{"formula": "vacuum-separated HfO2 (101) slab containing 12 cation planes and constructed from the non-centrosymmetric orthorhombic structure (space group Pca2_1)", "case": "polar c axis, OH⁻ groups added to the positive face and H⁺ ions to the negative face, 1 of each per 36 Å² surface cell", "xc": "r²SCAN on r²SCAN+rVV10 geometries", "remark": "not checked against measurements; sensitive to the arrangement of H", "vacuum level of the positively polarized surface relative to the negatively polarized surface [eV]": 0.40}
{"formula": "vacuum-separated ZrO2 (111) slab containing 5 cation planes and constructed from the non-centrosymmetric orthorhombic structure (space group Pca2_1)", "case": "polarized along c, with F⁻ and H⁺ adsorbed on the positive and negative surfaces respectively, each at a coverage of 1 per 46 Å²", "xc": "r²SCAN+rVV10", "remark": "not checked against measurements; sensitive to the arrangement of H", "vacuum level of the positively polarized surface relative to the negatively polarized surface [eV]": 1.13, "shift in bulk-based ionization potential from the bare-slab value (averaged over both surfaces) [eV]": -0.42}
{"formula": "vacuum-separated Hf0.5Zr0.5O2 (111) slab containing 6 cation planes and constructed from the non-centrosymmetric orthorhombic structure (space group Pca2_1)", "case": "P_s along c, interleaved Hf and Zr atomic layers, H⁺(ads) on the negative surface and OH⁻(ads) on the positive, 1 each per 45 Å² cell", "xc": "r²SCAN on r²SCAN+rVV10 geometries", "remark": "not checked against measurements; sensitive to the arrangement of H", "vacuum level of the positively polarized surface relative to the negatively polarized surface [eV]": 0.64}